Simulation summary

- triclinic Ga₄Se₂TeS₃ [P1]: PET-OMat-S (machine-learned potential) volume 25.8 Å³/atom
- monoclinic Mg₂GaSi [C2]: PET-OMat-S (machine-learned potential) volume 19.5 Å³/atom